Calculated properties

| Crystal | Theory | Remark | Result |
|---|---|---|---|
| amorphous Si61K30Mg9 oxide | r2SCAN+rVV10 | a learned potential made the glass; the cells have voids | harmonic heat capacity (100 K) 0.328 J/(g K); harmonic heat capacity (150 K) 0.467 J/(g K); harmonic heat capacity (200 K) 0.578 J/(g K); harmonic heat capacity (250 K) 0.668 J/(g K); harmonic heat capacity (300 K) 0.742 J/(g K); harmonic heat capacity (400 K) 0.853 J/(g K) |
| amorphous Pb50Ba35Bi15 oxide | r2SCAN+rVV10 | a learned potential made the glass | harmonic heat capacity (500 K) 0.247 J/(g K); harmonic heat capacity (600 K) 0.250 J/(g K) |
| amorphous In–Ge–Se (17 at.% In, 23 at.% Ge and 60 at.% Se) | r2SCAN+rVV10 | a learned potential made the glass | harmonic heat capacity (500 K) 0.293 J/(g K); harmonic heat capacity (600 K) 0.295 J/(g K) |
| amorphous indium germanium hafnium oxide (Ge/(In+Ge+Hf) = 0.22, Hf/(In+Ge+Hf) = 0.13) | r2SCAN+rVV10 | a learned potential made the glass | harmonic heat capacity (100 K) 0.165 J/(g K); harmonic heat capacity (150 K) 0.237 J/(g K); harmonic heat capacity (200 K) 0.293 J/(g K); harmonic heat capacity (250 K) 0.334 J/(g K); harmonic heat capacity (300 K) 0.364 J/(g K); harmonic heat capacity (400 K) 0.403 J/(g K) |
| amorphous silicon potassium sodium oxide (K/(Si+K+Na) = 0.3, Na/(Si+K+Na) = 0.15) | r2SCAN+rVV10 | a learned potential made the glass | harmonic heat capacity (500 K) 0.932 J/(g K); harmonic heat capacity (600 K) 0.978 J/(g K) |
| amorphous Ta60Ba40 oxide | r2SCAN+rVV10 | a learned potential made the glass | harmonic heat capacity (100 K) 0.147 J/(g K); harmonic heat capacity (150 K) 0.199 J/(g K); harmonic heat capacity (200 K) 0.238 J/(g K); harmonic heat capacity (250 K) 0.267 J/(g K); harmonic heat capacity (300 K) 0.289 J/(g K); harmonic heat capacity (400 K) 0.317 J/(g K) |
| amorphous Zr37La36Hf27 oxide | r2SCAN+rVV10 | a learned potential made the glass | harmonic heat capacity (500 K) 0.398 J/(g K); harmonic heat capacity (600 K) 0.409 J/(g K) |
| amorphous C:H (7 at.% H, 2.508 g/cc) | r2SCAN+rVV10 | a learned potential made the glass | harmonic heat capacity (500 K) 1.30 J/(g K); harmonic heat capacity (600 K) 1.49 J/(g K) |
| amorphous gallium indium tin zinc oxide (In/(Ga+In+Sn+Zn) = 0.29, Sn/(Ga+In+Sn+Zn) = 0.29, Zn/(Ga+In+Sn+Zn) = 0.12) | r2SCAN+rVV10 | a learned potential made the glass | harmonic heat capacity (500 K) 0.475 J/(g K); harmonic heat capacity (600 K) 0.490 J/(g K) |
| amorphous SiAlON (31.4 at.% Si, 8.9 at.% Al, 26.9 at.% O and 32.8 at.% N) | r2SCAN+rVV10 | a learned potential made the glass | harmonic heat capacity (500 K) 0.970 J/(g K); harmonic heat capacity (600 K) 1.04 J/(g K) |
| amorphous W–Mo (76 at.% W and 24 at.% Mo) | DFT-r2SCAN | a learned potential made the glass; some cells are partly ordered | harmonic heat capacity (500 K) 0.151 J/(g K); harmonic heat capacity (600 K) 0.152 J/(g K) |
| amorphous BSiON (18.6 at.% B, 18.6 at.% Si, 57.7 at.% O and 5 at.% N) | r2SCAN+rVV10 | a learned potential made the glass | harmonic heat capacity (500 K) 1.08 J/(g K); harmonic heat capacity (600 K) 1.16 J/(g K) |